Simulation summary

HSE06 run on N on O's site in amorphous InGaZnO4 (cooled at 270 K/ps), at an O site originally bonded to Ga at 1.82 Å, In at 2.14 Å, In at 2.32 Å, Fermi level at the conduction band minimum, against ½N2 and ½O2 (remark: a learned potential made the glass; not checked against measurements, and a related check on crystals missed; one site in one model) finished: energy required to form the defect in charge state +1 = 4.76 eV, energy required to form the defect in charge state -1 = 3.59 eV
HSE06 run on interstitial chlorine in amorphous indium gallium zinc oxide (In:Ga:Zn = 2:1:1), site where it relaxes to chloride at q = -1, with Cl–Zn bonds of 2.33 and 2.60 Å, Fermi level at the CBM, referenced to ½Cl₂ (remark: a learned potential made the glass; not checked against measurements; one site in one model) finished: energy required to form the defect in charge state -1 = -1.15 eV